Ni2MnTa (I-4m2)
functional: r2SCAN with spin-orbit coupling, self-consistent
self-consistent anisotropy constant K in r2SCAN: 4.51 MJ/m³
self-consistent anisotropy energy per magnetic atom in r2SCAN: 1.445 meV

OsCa3LiO6 (R-3c)
functional: r2SCAN with spin-orbit coupling, self-consistent
self-consistent anisotropy constant K in r2SCAN: -1.50 MJ/m³
self-consistent anisotropy energy per magnetic atom in r2SCAN: -1.243 meV

FeBr3 (R-3)
functional: r2SCAN with spin-orbit coupling, self-consistent
self-consistent anisotropy constant K in r2SCAN: 0.34 MJ/m³
self-consistent anisotropy energy per magnetic atom in r2SCAN: 0.231 meV